Calculated properties

Crystal  Space group  Method  Result  lab value
2H delafossite CuYO2  -  r2SCAN meta-GGA  distance from the electrons' edge to the other spin's 0.00 eV; electrons' distance to the next band at their edge 0.79 eV; holes' least distance to the next band, among the states near their edge 0.00 eV; hole mass in the lightest direction 2.62 mₑ; hole mass in the heaviest direction 11.94 mₑ; distance from the holes' edge to the other spin's 0.00 eV  -
LiAlSi2N4  Pc  a calculation of effective masses (r²SCAN on HSE06's structure, without spin-orbit coupling)  distance from the electrons' edge to the other spin's 0.00 eV; electrons' distance to the next band at their edge 0.84 eV; holes' least distance to the next band, among the states near their edge 0.03 eV; hole mass in the lightest direction 0.87 mₑ; hole mass in the heaviest direction 3.05 mₑ; distance from the holes' edge to the other spin's 0.00 eV  -
eulytite-type bismuth germanate  -  a calculation of effective masses (r²SCAN on HSE06's structure, without spin-orbit coupling)  distance from the electrons' edge to the other spin's 0.00 eV; electrons' distance to the next band at their edge 0.12 eV; holes' least distance to the next band, among the states near their edge 0.00 eV; hole mass in the lightest direction 3.00 mₑ; hole mass in the heaviest direction 3.00 mₑ; distance from the holes' edge to the other spin's 0.00 eV  -
bismuth arsenate  P21/m  a calculation of effective masses (r²SCAN on HSE06's structure, without spin-orbit coupling)  distance from the electrons' edge to the other spin's 0.00 eV; electrons' distance to the next band at their edge 0.68 eV; holes' least distance to the next band, among the states near their edge 0.00 eV; hole mass in the lightest direction 0.63 mₑ; hole mass in the heaviest direction 4.12 mₑ; distance from the holes' edge to the other spin's 0.00 eV  -
PbKOF  F-43m  r2SCAN meta-GGA  distance from the electrons' edge to the other spin's 0.00 eV; electrons' distance to the next band at their edge 0.87 eV; holes' least distance to the next band, among the states near their edge 0.00 eV; hole mass in the lightest direction 33.63 mₑ; hole mass in the heaviest direction 33.63 mₑ; distance from the holes' edge to the other spin's 0.00 eV  -
barium yttrium oxide  Pnma  a calculation of effective masses (r²SCAN on HSE06's structure, without spin-orbit coupling)  distance from the electrons' edge to the other spin's 0.00 eV; electrons' distance to the next band at their edge 0.67 eV; holes' least distance to the next band, among the states near their edge 0.00 eV; hole mass in the lightest direction 2.71 mₑ; hole mass in the heaviest direction 4.50 mₑ; distance from the holes' edge to the other spin's 0.00 eV  -
γ-silicon nitride  -  a calculation of effective masses (r²SCAN on HSE06's structure, without spin-orbit coupling)  distance from the electrons' edge to the other spin's 0.00 eV; electrons' distance to the next band at their edge 0.00 eV; holes' least distance to the next band, among the states near their edge 0.00 eV; hole mass in the lightest direction 0.89 mₑ; hole mass in the heaviest direction 0.89 mₑ; distance from the holes' edge to the other spin's 0.00 eV  -
zinc tin nitride  P3m1  a calculation of effective masses (r²SCAN on HSE06's structure, without spin-orbit coupling)  distance from the electrons' edge to the other spin's 0.00 eV; electrons' distance to the next band at their edge 3.55 eV; holes' least distance to the next band, among the states near their edge 0.00 eV; hole mass in the lightest direction 0.55 mₑ; hole mass in the heaviest direction 1.75 mₑ; distance from the holes' edge to the other spin's 0.00 eV  -
antifluorite lithium telluride  Fm-3m  r2SCAN meta-GGA  distance from the electrons' edge to the other spin's 0.00 eV; electrons' distance to the next band at their edge 2.17 eV; holes' least distance to the next band, among the states near their edge 0.00 eV; hole mass in the lightest direction 0.78 mₑ; hole mass in the heaviest direction 0.78 mₑ; distance from the holes' edge to the other spin's 0.00 eV  -
HfPb2O4  P42/mbc  a calculation of effective masses (r²SCAN on HSE06's structure, without spin-orbit coupling)  distance from the electrons' edge to the other spin's 0.00 eV; electrons' distance to the next band at their edge 0.77 eV; holes' least distance to the next band, among the states near their edge 0.00 eV; hole mass in the lightest direction 1.26 mₑ; hole mass in the heaviest direction 1.50 mₑ; distance from the holes' edge to the other spin's 0.00 eV  -
PtNaAsSeS  P21  r2SCAN meta-GGA  distance from the electrons' edge to the other spin's 0.00 eV; electrons' distance to the next band at their edge 1.06 eV; holes' least distance to the next band, among the states near their edge 0.00 eV; hole mass in the lightest direction 0.73 mₑ; hole mass in the heaviest direction 5.41 mₑ; distance from the holes' edge to the other spin's 0.00 eV  -
GaBeSiN3  P21  a calculation of effective masses (r²SCAN on HSE06's structure, without spin-orbit coupling)  distance from the electrons' edge to the other spin's 0.00 eV; electrons' distance to the next band at their edge 0.93 eV; holes' least distance to the next band, among the states near their edge 0.01 eV; hole mass in the lightest direction 1.08 mₑ; hole mass in the heaviest direction 2.47 mₑ; distance from the holes' edge to the other spin's 0.00 eV  -
Ca4Sb6O13  Amm2  a calculation of effective masses (r²SCAN on HSE06's structure, without spin-orbit coupling)  distance from the electrons' edge to the other spin's 0.00 eV; electrons' distance to the next band at their edge 1.24 eV; holes' least distance to the next band, among the states near their edge 0.38 eV; hole mass in the lightest direction 0.73 mₑ; hole mass in the heaviest direction 41.58 mₑ; distance from the holes' edge to the other spin's 0.00 eV  -
Zn4B6O13  I-43m  a calculation of effective masses (r²SCAN on HSE06's structure, without spin-orbit coupling)  distance from the electrons' edge to the other spin's 0.00 eV; electrons' distance to the next band at their edge 3.92 eV; holes' least distance to the next band, among the states near their edge 0.00 eV; hole mass in the lightest direction 4.60 mₑ; hole mass in the heaviest direction 4.60 mₑ; distance from the holes' edge to the other spin's 0.00 eV  -
Pb3O4H2  P-421c  r2SCAN meta-GGA  distance from the electrons' edge to the other spin's 0.00 eV; electrons' distance to the next band at their edge 0.09 eV; holes' least distance to the next band, among the states near their edge 0.00 eV; hole mass in the lightest direction 1.48 mₑ; hole mass in the heaviest direction 43.2 mₑ; distance from the holes' edge to the other spin's 0.00 eV  -
Ga4SrO7  C2/c  a calculation of effective masses (r²SCAN on HSE06's structure, without spin-orbit coupling)  distance from the electrons' edge to the other spin's 0.00 eV; electrons' distance to the next band at their edge 2.87 eV; holes' least distance to the next band, among the states near their edge 0.44 eV; hole mass in the lightest direction 0.95 mₑ; distance from the holes' edge to the other spin's 0.00 eV; holes' distance to the next band at their edge 0.51 eV  -
In2C3N6  R-3c  a calculation of effective masses (r²SCAN on HSE06's structure, without spin-orbit coupling)  distance from the electrons' edge to the other spin's 0.00 eV; electrons' distance to the next band at their edge 1.21 eV; holes' least distance to the next band, among the states near their edge 0.00 eV; hole mass in the lightest direction 2.27 mₑ; hole mass in the heaviest direction 3.40 mₑ; distance from the holes' edge to the other spin's 0.00 eV  -
6H-silicon carbide  -  a calculation of effective masses (r²SCAN on HSE06's structure, without spin-orbit coupling)  distance from the electrons' edge to the other spin's 0.00 eV; electrons' distance to the next band at their edge 0.22 eV; holes' least distance to the next band, among the states near their edge 0.00 eV; hole mass in the lightest direction 1.19 mₑ; hole mass in the heaviest direction 1.21 mₑ; distance from the holes' edge to the other spin's 0.00 eV  hole mass = 1 m_e (6H, p-type, Hall measurements)
SrCu2O2  I41/amd  r2SCAN meta-GGA  distance from the electrons' edge to the other spin's 0.00 eV; electrons' distance to the next band at their edge 0.08 eV; holes' least distance to the next band, among the states near their edge 0.00 eV; hole mass in the lightest direction 1.42 mₑ; hole mass in the heaviest direction 5.54 mₑ; distance from the holes' edge to the other spin's 0.00 eV  -